Simulation summary

I substituting for Se in 1T-HfSe2 [P-3m1] (1 in 18) was studied in MS2 (remark: doubtful: it includes the strain energy of another functional's geometry), where its substitutional energy equals 0.58 eV.

Within PBEsol, a neutral La_{i} center in La12Y3Sc [P4/mmm] (32-atom simulation cell) is found to have a DOS within ~0.4 eV of E_F of 1.410 states/eV per atom.

Within PBEsol, ordered Mg0.25Cd0.25Zn0.5Te [R3m] is found to have an elastic stiffness coefficient c13 of 28.20 GPa, an elastic stiffness coefficient c33 of 78.13 GPa, an elastic stiffness coefficient c44 of 14.32 GPa, a Poisson's ratio ν_H in the Hill approximation of 0.327, an isotropic aggregate V_P of 3.543 km s⁻¹ and a transverse acoustic velocity v_T in polycrystalline form of 1.797 km s⁻¹.

Within HSEsol, a Ga_{In} center (4-fold site) in CaMnIn4S8 [R3m] (1/8 substitution) (remark: not the ground state) is found to have a DOS within ~0.4 eV of E_F of 0.028 states/eV per atom, a spin polarisation of the electronic states near the Fermi level of 97.85 %, a net spin magnetization integrated over the cell of 10 μ_B and a largest local spin magnetic moment μ_spin of 4.512 μ_B.

Within r2SCAN, a Pt_{Co} center in Mn2CoGa [F-43m] (1/8 substitution) is found to have an a-axis length of 5.937 Å, a doped-site bond distance d_avg, averaged over the 8 nearest neighbours of 2.639 Å and a per-atom volume change ΔV/V_0 of 2.271 %.

Within r2SCAN+rVV10, HfNbSe3Te [Pm] is found to have a DOS within ~0.4 eV of E_F of 0.472 states/eV per atom, a Voigt–Reuss–Hill shear modulus of 26.08 GPa, an isotropic Young's modulus in the Voigt–Reuss–Hill (VRH) scheme of 63.27 GPa and a Poisson's ratio ν_H in the Hill approximation of 0.213.

SrMgCu10 [Pmmm] was studied in PBEsol+D3(BJ), where its DOS within ~0.4 eV of E_F equals 0.338 states/eV per atom.

A neutral H_{i} center in ordered In0.625Ga0.375Te [I4/mmm] (32 atoms per supercell, pure elements as reference) was studied in HSE06 (remark: doubtful: it includes the strain energy of another functional's geometry), where its formation energy E_f equals 0.38 eV.

Within r2SCAN, Mo4AgCuAl10 [Pmmm] is found to have an a-axis length of 3.784 Å, a b lattice parameter of 7.626 Å and a c-axis length of 8.254 Å.

Within PBEsol, Sr substituting for K (site 2 of 2) in K2InBiCl6 [R3] (1 in 8) (remark: doubtful) is found to have a net spin magnetization integrated over the cell of 0.249 μ_B and a largest local spin magnetic moment μ_spin of 0.058 μ_B.

A Cd_{Ga} center (site 3 of 6) in Ga3N2As [P3m1] (1/18 substitution) was studied in SOGGA, where its DOS within ~0.4 eV of E_F equals 0.076 states/eV per atom.

SnNi3S2Se2 [C2] was studied in r2SCAN, where its DOS within ~0.4 eV of E_F equals 0.759 states/eV per atom.